First-principles data

* underdense amorphous InGaZnO$_4$ of density 5.53 g/cm³, nearest metal to an H on metal at an O vacancy holding one H (charge -1; with two electrons trapped on metals): HSE06 on r2SCAN geometries (remark: such values missed their lab check; a learned potential made the glass; some sites may ionize in a larger cell; most sites include a lasting rearrangement of the glass; most sites are probably less stable than at charge +1) absolute ⁶⁷Zn C_Q (mean of 5 sites where that metal is Zn) 22.8 MHz, smallest magnitude of C_Q = e²qQ/h for ⁶⁷Zn among 5 sites where the species is Zn 14.4 MHz, maximum magnitude of the ⁶⁷Zn quadrupolar coupling constant C_Q over 5 sites where that atom is Zn 37.8 MHz, 1σ dispersion in the magnitude of C_Q (e²qQ/h) for ⁶⁷Zn over 5 zinc sites 9.5 MHz